DFT results

| Crystal | System | Method | Remark | sum of the two in-plane components of the infrared intensity per cell [km/mol] |
|---|---|---|---|---|
| α-cristobalite SiO2(101) with 4.9 single silanols per nm² | band of the umbrella of SiH3 bonded to O (mixed with the Si-O stretch of O bonded to Hf and Si; antisymmetric Hf-O stretch of O bonded to Hf and Si; the higher in wavenumber of 2 such; one mode per cell) at the reacting site after the step Hf-O-H* + SiH3(NiPr2) → Hf-O-SiH3* + HNiPr2 (earlier: HfCl4 binds at O-H and loses Cl as HCl, then H2O replaces the grafted group's Cl with OH, releasing HCl (three times)), 1.6 nm² cell | DFT-PBEsol | not checked against measurements; the product may have lower forms; rough, from few k-points | 16 |